DFT results

compound & space group & case & functional & result & measured \\
\hline
NaPTeO$_{5}$ & P$\bar{1}$ & - & r2SCAN+rVV10 & mass per unit volume 4.24 g/cm³; energy relative to the most stable decomposition products -38 meV per atom; atomisation energy per atom 4.66 eV/atom & - \\
Zr-Pb compound Zr$_{3}$Pb & Pm$\bar{3}$m & - & r2SCAN+rVV10 & mean atomic volume 23 Å3/atom & - \\
calcium iron osmium oxide Ca$_{2}$FeOsO$_{6}$ & P2$_{1}$/c & gap: own, wavelength: 589, thickness: 50 & DFT-r2SCAN & computed energy of the absorption threshold above the fundamental gap 0.04 eV; computed Kane parameter E$_{p}$ for the transition across the lowest direct bandgap 0.23 eV; n(589 nm) 3.01; birefringence (λ = 589 nm) 0.056 & - \\
gold oxide AuO & I4$_{1}$/a & - & DFT-r2SCAN & magnetic moment per atom 0.0 μ_B/atom & - \\
Zn$_{4}$KAs$_{2}$P & R$\bar{3}$m & - & r2SCAN+rVV10 & mass per unit volume 4.82 g/cm³; energy relative to the most stable decomposition products 30 meV per atom; atomisation energy per atom 2.53 eV/atom & - \\
bismuth antimonide Bi$_{2}$Sb & Pmma & start: r²SCAN & G0W0 from r2SCAN & excited-electron lifetime at 2 eV from one-shot GW 9.8 fs; G0W0 electron inelastic mean free path at 2 eV 14.6 nm; quasihole lifetime at 2 eV from one-shot GW 9.9 fs; hot-hole inelastic mean free path λ$_{h}$ at 2 eV from one-shot GW 7.4 nm; G0W0 electron inelastic mean free path at 5 eV 2.2 nm & - \\
nickel iron fluoride Ni$_{2}$FeF$_{6}$ & P2$_{1}$/c & - & r2SCAN+U & computed smallest valence-to-conduction band separation at the same k-point 2.93 eV & - \\
Na-Zn-Pb-Sn compound Na$_{2}$ZnPbSn$_{4}$ & P1 & - & DFT-r2SCAN & ΔH$_{f}$ -0.1 eV/atom & - \\
cadmium tin phosphide CdSnP$_{2}$ & Pna2$_{1}$ & - & DFT-r2SCAN & ΔH$_{f}$ -0.2 eV/atom & CdSnP2 (I-42d): formation enthalpy -89.8 kJ/mol, or -0.233 eV/atom \\
LiAgTe6 & P1 & - & r2SCAN+rVV10 & ΔH$_{f}$ -0.2 eV/atom & - \\
Cu₂ZnTiTe₄ & I4̄2m & - & HSE06+D3, of the electrons alone, at long wavelengths & optical anisotropy Δn 0.095; optical index n 3.251 & - \\
copper tin sulfide CuSn$_{2}$S$_{4}$ & Fd$\bar{3}$m & - & r2SCAN+rVV10 & B$_{0}$ 78 GPa & - \\